{"compound": "LaNi4In", "space_group": "F-43m", "method": "DFT (PBEsol)", "near-Fermi-level density of states (DOS, window half-width ≈ 0.2 eV) [states/eV per atom]": 0.571, "VRH shear modulus G [GPa]": 44.86, "VRH Young's modulus [GPa]": 121.3, "elastic stiffness coefficient c11 [GPa]": 182.2, "elastic stiffness coefficient c12 [GPa]": 113.9, "elastic stiffness coefficient c44 [GPa]": 53.86}
{"compound": "VMoSi2C4", "space_group": "P3m1", "system": "at 4 GPa", "method": "optB88-vdW", "near-Fermi-level density of states (DOS, window half-width ≈ 0.2 eV) [states/eV per atom]": 0.463}
{"compound": "CaTiAu2Ge", "space_group": "I-4m2", "method": "HSE06 hybrid DFT", "near-Fermi-level density of states (DOS, window half-width ≈ 0.2 eV) [states/eV per atom]": 0.409}
{"compound": "RhPd", "space_group": "P-6m2", "system": "cell parameters taken from PtPd", "method": "DFT (PBEsol)", "near-Fermi-level density of states (DOS, window half-width ≈ 0.2 eV) [states/eV per atom]": 2.058, "average vF [10⁵ m/s]": 2.615, "spin polarisation near the Fermi level [%]": -4.54, "maximum local spin moment [μB]": 0.438, "direction-averaged Drude plasma frequency [eV]": 6.125, "ab-plane unscreened plasma frequency [eV]": 6.371}
{"compound": "Ta2MoPd", "space_group": "Fm-3m", "system": "cell parameters taken from Hf2MoPd", "method": "MS2", "near-Fermi-level density of states (DOS, window half-width ≈ 0.2 eV) [states/eV per atom]": 1.076, "average vF [10⁵ m/s]": 3.381}
{"compound": "ordered Sn0.5Ge2.5C", "space_group": "Cmm2", "system": "pressurized to 4 GPa", "method": "r2SCAN meta-GGA", "near-Fermi-level density of states (DOS, window half-width ≈ 0.2 eV) [states/eV per atom]": 0.114}
{"compound": "BaZnGa2Ge", "space_group": "I-4m2", "method": "DFT-LDA", "near-Fermi-level density of states (DOS, window half-width ≈ 0.2 eV) [states/eV per atom]": 0.322}
{"compound": "Ca3MnC4", "space_group": "C2/m", "method": "r2SCAN meta-GGA", "near-Fermi-level density of states (DOS, window half-width ≈ 0.2 eV) [states/eV per atom]": 0.287, "spin polarisation near the Fermi level [%]": -32.22, "maximum local spin moment [μB]": 2.769}
{"compound": "Au3In", "space_group": "Pm-3m", "system": "cell parameters taken from Pd3In", "method": "DFT-LDA", "near-Fermi-level density of states (DOS, window half-width ≈ 0.2 eV) [states/eV per atom]": 0.279, "average vF [10⁵ m/s]": 12.36}
{"compound": "TiB3", "space_group": "C2/m", "method": "r2SCAN meta-GGA", "near-Fermi-level density of states (DOS, window half-width ≈ 0.2 eV) [states/eV per atom]": 0.191}
{"compound": "RuIr4", "space_group": "R-3m", "method": "DFT-LDA", "near-Fermi-level density of states (DOS, window half-width ≈ 0.2 eV) [states/eV per atom]": 0.887}
{"compound": "W4CuAl5", "space_group": "P4/mmm", "method": "TPSS", "near-Fermi-level density of states (DOS, window half-width ≈ 0.2 eV) [states/eV per atom]": 0.597}
{"compound": "Ni2Ag3", "space_group": "R-3m", "system": "cell parameters taken from Pt2Ag3", "method": "DFT-LDA", "near-Fermi-level density of states (DOS, window half-width ≈ 0.2 eV) [states/eV per atom]": 1.075, "spin polarisation near the Fermi level [%]": -51.88, "maximum local spin moment [μB]": 0.346}
{"compound": "LaRhP", "space_group": "I41md", "method": "HSE06 hybrid DFT", "near-Fermi-level density of states (DOS, window half-width ≈ 0.2 eV) [states/eV per atom]": 0.398}
{"compound": "Ta3N", "space_group": "P-6m2", "method": "rVV10", "near-Fermi-level density of states (DOS, window half-width ≈ 0.2 eV) [states/eV per atom]": 0.745, "average vF [10⁵ m/s]": 3.801}
{"compound": "YGdAl4", "space_group": "F-43m", "method": "DFT (PBEsol)", "near-Fermi-level density of states (DOS, window half-width ≈ 0.2 eV) [states/eV per atom]": 0.581, "spin polarisation near the Fermi level [%]": -21.52, "maximum local spin moment [μB]": 7.217}
{"compound": "ordered W0.5Mo0.5Pt", "space_group": "Pmm2", "method": "AM05", "near-Fermi-level density of states (DOS, window half-width ≈ 0.2 eV) [states/eV per atom]": 0.721, "average vF [10⁵ m/s]": 3.665}
{"compound": "Rh3Cu", "space_group": "P4/mmm", "system": "on the lattice of Ag3Cu", "method": "DFT (PBEsol)", "near-Fermi-level density of states (DOS, window half-width ≈ 0.2 eV) [states/eV per atom]": 1.262}
{"compound": "RbLiHgF6", "space_group": "P312", "system": "cell parameters taken from KLiHgF6", "method": "TPSS", "near-Fermi-level density of states (DOS, window half-width ≈ 0.2 eV) [states/eV per atom]": 1.060}
{"compound": "Ni2CuAl3", "space_group": "P-3m1", "method": "DFT-LDA", "near-Fermi-level density of states (DOS, window half-width ≈ 0.2 eV) [states/eV per atom]": 0.248}
{"compound": "HfGa2", "space_group": "Cmcm", "method": "DFT (PBEsol)", "near-Fermi-level density of states (DOS, window half-width ≈ 0.2 eV) [states/eV per atom]": 0.528}
{"compound": "V6SiAs", "space_group": "Pm-3", "method": "DFT-LDA", "near-Fermi-level density of states (DOS, window half-width ≈ 0.2 eV) [states/eV per atom]": 1.227}
{"compound": "GePb8C", "space_group": "R3m", "method": "HSE12", "near-Fermi-level density of states (DOS, window half-width ≈ 0.2 eV) [states/eV per atom]": 0.246}
{"compound": "WP2", "space_group": "C2/m", "system": "-3% uniaxial strain along [100]", "method": "SG4", "near-Fermi-level density of states (DOS, window half-width ≈ 0.2 eV) [states/eV per atom]": 0.261, "energy relative to the unstrained structure [meV atom⁻¹]": 17.92, "uniaxial stress (+ tensile, − compressive) [GPa]": -13.53}
{"compound": "PtAu5", "space_group": "Cmmm", "system": "ε_biax = -2.4% in the (100) plane", "method": "r2SCAN meta-GGA", "near-Fermi-level density of states (DOS, window half-width ≈ 0.2 eV) [states/eV per atom]": 0.260, "energy relative to the unstrained structure [meV atom⁻¹]": 9.239, "average in-plane stress (tensile positive) [GPa]": -4.019}
{"compound": "ScHf5", "space_group": "P-62m", "method": "vdW-DF", "near-Fermi-level density of states (DOS, window half-width ≈ 0.2 eV) [states/eV per atom]": 0.691}
{"compound": "CdScS2", "space_group": "R-3m", "system": "cell parameters taken from MgScS2", "method": "DFT-LDA", "near-Fermi-level density of states (DOS, window half-width ≈ 0.2 eV) [states/eV per atom]": 0.581, "average vF [10⁵ m/s]": 3.053}
{"compound": "Zr3C2", "space_group": "R-3m", "method": "DFT (PBEsol)", "near-Fermi-level density of states (DOS, window half-width ≈ 0.2 eV) [states/eV per atom]": 0.401, "direction-averaged Drude plasma frequency [eV]": 3.006, "ab-plane unscreened plasma frequency [eV]": 3.382, "intraband plasma energy for polarisation parallel to the c axis [eV]": 2.058, "direction-averaged ρλ [10⁻¹⁶ Ω m²]": 21.97, "basal-plane resistivity scaling figure of merit (ρ0λ) [10⁻¹⁶ Ω m²]": 17.59}
{"compound": "Nb2W5", "space_group": "R-3m", "method": "OFR2", "near-Fermi-level density of states (DOS, window half-width ≈ 0.2 eV) [states/eV per atom]": 0.411}
{"compound": "Mg2NbAg3", "space_group": "P4/mmm", "system": "cell parameters taken from Mg2NbPd3", "method": "HSE06 hybrid DFT", "near-Fermi-level density of states (DOS, window half-width ≈ 0.2 eV) [states/eV per atom]": 0.336}
{"compound": "Pd3Cu5", "space_group": "Cmmm", "system": "uniaxially strained by +2.4% along [001], zero transverse strain", "method": "HSE06 hybrid DFT", "near-Fermi-level density of states (DOS, window half-width ≈ 0.2 eV) [states/eV per atom]": 0.250, "energy relative to the unstrained structure [meV atom⁻¹]": 4.513, "uniaxial stress (+ tensile, − compressive) [GPa]": 4.584}
{"compound": "Hf2InC", "space_group": "R-3m", "method": "DFT (PBEsol)", "near-Fermi-level density of states (DOS, window half-width ≈ 0.2 eV) [states/eV per atom]": 0.236, "average vF [10⁵ m/s]": 6.286}